Computed values

Au substituting for Co in Mn2CoAl (F-43m) (1 in 8) was studied in r2SCAN+rVV10, where its total spin moment m_s of the cell equals 66 μB and its largest single-site spin moment (m_max) equals 3.786 μB.

A neutral Mo vacancy in VMoC (P3m1) (27-atom cell) was studied in DFT-r2SCAN, where its average DOS within approximately ±0.4 eV of the Fermi level equals 0.517 states/eV per atom.

Within DFT-PBEsol, Hf6Ti6AlIn3 (Fmm2) is found to have an atomic volume of 19.1 Å3/atom.

Within DFT-PBEsol, a neutral Ba monovacancy (VBa) (next to 5 Ag and 2 Cu) in Ba4Ag3Cu (Pmm2) (relative to the pure elements, supercell of 32 atoms) is found to have a formation energy E_f of 1.78 eV.

The (110) face of ZrPdAg (I4mm) (d_slab = 12.3 Å) was studied in rev-vdW-DF2 (remark: doubtful: it includes the strain energy of another functional's geometry), where its surface energy per unit area equals 1.62 J/m2.

Within DFT-HSE06, ordered RbI1.75Cl0.25 (Amm2) is found to have a theoretical density of 3.235 g cm⁻³, a mean nearest-neighbour (NN) spacing of 3.208 Å, a unit-cell edge length a of 7.227 Å, a b-axis lattice constant of 7.212 Å, a c-axis length of 24.93 Å and a nearest-neighbor distance averaged over Cl atoms of 2.448 Å.

Within DFT-HSE06, Mn substituting for Ag in hcp Ag (P63/mmc) (1 in 36) (remark: doubtful) is found to have a total spin moment m_s of the cell of 4.818 μB.

Within HSE12s, BaPt3As (Cmcm) is found to have an average DOS within approximately ±0.2 eV of the Fermi level of 0.409 states/eV per atom.

A neutral P monovacancy (VP) (site 2 of 4) in In2GaP2As (Pm) (relative to the pure elements, supercell of 24 atoms) was studied in DFT-PBEsol, where its formation energy E_f equals 2.45 eV.

ordered Ta0.5Nb1.5Ru (Amm2) was studied in DFT-r2SCAN, where its theoretical bandgap energy equals 0.00 eV.

The (001) face of Ba2ScO4 (I4/mmm) (d_slab = 13.2 Å) was studied in DFT-HSE06, where its theoretical bandgap energy equals 0.00 eV.

Within rVV10, CrTe2I (C2/m) is found to have a largest single-site spin moment (m_max) of 3.079 μB.

Within DFT-PBEsol, a neutral O monovacancy (VO) (4-fold site) in MgCoCuO4 (Imma) (relative to the pure elements, supercell of 28 atoms) (remark: doubtful) is found to have a formation energy E_f of 2.65 eV.

Within DFT (LDA), Ge2TeSe2S4 (C2/m) (remark: doubtful: it includes the strain energy of another functional's geometry) is found to have a formation energy per atom of -0.17 eV per atom.

Within DFT-PBEsol, a neutral Ni monovacancy (VNi) (site 4 of 4) in CoPd3Ni4 (Pm) (32 atoms per supercell) is found to have an average DOS within approximately ±0.4 eV of the Fermi level of 1.347 states/eV per atom, a spin polarization around the Fermi energy of -61.58 %, a total spin moment m_s of the cell of 21.58 μB and a largest single-site spin moment (m_max) of 1.969 μB.

Within DFT-HSE06, Nb incorporated on the Sc sublattice (NbSc) (next to 4 In and 8 Sc) in ordered Sc3In0.5Ga0.5 (P4/mmm) (1/24 substitution) is found to have an average DOS within approximately ±0.4 eV of the Fermi level of 1.060 states/eV per atom.

Neutral Pd on the Ta site (PdTa) in TaPd9Ga2 (P4/mmm) (48 atoms per supercell) was studied in r2SCAN+SOC (remark: doubtful: the cells may differ in a second way, such as a distortion that only some of them made, so their differences needn't come from the stated change), where its average DOS within approximately ±0.4 eV of the Fermi level equals 0.572 states/eV per atom.

Y incorporated on the Ba sublattice (YBa) in cubic barium zirconium oxide (Pm-3m) (1/8 substitution) was studied in MACE-MPA-0+D3(BJ) (machine-learned potential) (remark: doubtful), where its ΔE_sub equals 0.25 eV.

Within MS1, Nb2MnFe2Al (Cmcm) is found to have a magnetization M of 0.68 μB per atom.

CaPbSn2O6 (Amm2) was studied in DFT (LDA) (remark: doubtful: it includes the strain energy of another functional's geometry), where its formation energy per atom equals -1.95 eV per atom.

The (11-20) face of TiZnGa (P-6m2) (d_slab = 8.4 Å) was studied in DFT-PBEsol, where its theoretical bandgap energy equals 0.00 eV.

Within DFT-r2SCAN, a neutral Ta monovacancy (VTa) in ordered Ta0.5Nb0.5Co2 (P-6m2) (36 atoms per supercell) is found to have a mean outward displacement of first-shell atoms from the defect site of -0.043 Å and a largest displacement of a host atom of 0.240 Å.

Within DFT-r2SCAN, a neutral F interstitial in InGa5AlAs7 (R3m) (42-atom cell) is found to have a largest displacement of a host atom of 0.442 Å.

Within AM05, a neutral Pt monovacancy (VPt) in NbPtCu4 (F-43m) (24 atoms per supercell) (remark: doubtful: the average over energy may be far from the value at the Fermi level itself, and can even change the other way) is found to have an average DOS within approximately ±0.4 eV of the Fermi level of 0.532 states/eV per atom.

Within WC, CaSnSe2 (P4/mmm) is found to have an atomic volume of 26.0 Å3/atom.

The (100) face of PtPd3P (C2/m) (d_slab = 10.9 Å) was studied in DFT-HSE06, where its theoretical bandgap energy equals 0.00 eV.

The (010) face of HT-TiPtGe (d_slab = 3.9 Å) was studied in DFT-PBEsol, where its surface energy per unit area equals 1.89 J/m2.

The (010) surface of Fe4Co4PtNi (Amm2) (7.2 Å film) was studied in DFT-HSE06, where its vacuum work function equals 4.29 eV.

Within HSE12s, ordered W0.25Mo0.75S0.5Te1.5 (Pm) is found to have an average DOS within approximately ±0.4 eV of the Fermi level of 0.195 states/eV per atom.

Within DFT-r2SCAN, the (100) face of CrBO4 (I-4) (d_slab = 4.6 Å) is found to have a surface energy per unit area of 0.60 J/m2.

Within DFT-HSE06, Cl incorporated on the O sublattice (ClO) (site 2 of 4) in Sc3AlO6 (Cmc21) (1/24 substitution) is found to have a theoretical maximum gap around the Fermi energy of 5.292 eV, a theoretical HOMO-LUMO energy gap ΔE_HL of 0.264 eV, a total spin moment m_s of the cell of 1 μB and a largest single-site spin moment (m_max) of 0.180 μB.

Within DFT-r2SCAN, Cu incorporated on the Mn sublattice (CuMn) in B2 MnPd (Pm-3m) (1/16 substitution) is found to have a unit-cell edge length a of 3.099 Å, an average nearest-neighbor distance at the 8-coordinate dopant site of 2.653 Å and a per-atom volume change ΔV/V_0 of -0.845 %.